Computed values

monoclinic Sc5In2N7 (scandium indium nitride) in C2/m by MACE-MPA-0 (machine-learned potential) -> polycrystalline shear modulus in the Voigt-Reuss-Hill approximation 125.9 GPa, E_Hill 306.1 GPa, ν (Hill average) 0.216, polycrystalline P-wave velocity 7.911 km/s, aggregate shear-wave velocity V_S 4.763 km/s, Θ_D (elastic) 688.6 K
tetragonal ordered Cs0.5K0.5Br0.5I0.5 in P4mm, +1% (100) biaxial strain by HSE06@PBE -> calculated smallest direct gap 5.010 eV
trigonal Nb2C (niobium carbide) in P-3m1, +0.5% (0001) biaxial strain by GGA-PBEsol -> unit-cell edge length a 3.126 angstrom, unit cell dimension c 4.932 angstrom, D_calc 7.872 g cm⁻³, average nearest-neighbor distance ⟨d_NN⟩ 2.185 angstrom, shortest C–neighbor distance in the first coordination shell 2.185 angstrom, maximum distance from C to its first-shell neighbors 2.185 angstrom; vs expt.: unstrained Nb2C (Mo2C type, P-3m1): density 7.85 g/cm³ (x-ray); unstrained Nb2C (Mo2C type, pseudohexagonal, P-3m1): a = 3.128, c = 4.974 Å
LiCaAlP2 in Pmmm by GGA-PBE -> maximum distance from Al to its first-shell neighbors 2.449 angstrom